Crystal  Space group  System  Method  Remark  Result
WPt6Zn  P4/mmm  neutral Pt vacancy (next to 8 Pt, 2 W and 2 Zn), 32-atom cell, from the pure elements  DFT (LDA)  doubtful: it includes the strain energy of another functional's geometry  E_form 2.42 eV
Sc4ZnS2  Cmcm  neutral vacancy on the Sc sublattice (V_Sc) (next to 2 S and 2 Zn), 28-atom supercell, elemental reference states  DFT-PBEsol  doubtful: it relaxed to a cell whose proportions differ from the given one's by over 8%  E_form 2.59 eV
Nb6WPd  I4/mmm  Zr substituting for Nb (Zr_Nb) (next to 12 Nb, 1 Pd and 1 W), on 1 of 24 sublattice sites  hybrid DFT (HSE06)  -  substitution energy 0.47 eV
CaZnSbH  R-3m  Te substituting for Sb (Te_Sb), on 1 of 8 sublattice sites  DFT (r2SCAN)  -  theoretical widest gap in the density of states around E_F 0.813 eV; theoretical occupied-unoccupied gap 0.000 eV